Calculated properties

HSE06 predicts that neutral Ta on the W site (site 3 of 3) in monoclinic tantalum tungsten molybdenum nitride Ta2W3MoN6 [Cm, monoclinic] (36-atom supercell) has a near-Fermi-level density of states (DOS, window half-width ≈ 0.4 eV) of 0.369 states/eV per atom.
r2SCAN predicts that tetragonal intermetallic ScHf2Zn3 [P4/mmm, tetragonal] has a near-Fermi-level density of states (DOS, window half-width ≈ 0.4 eV) of 0.610 states/eV per atom.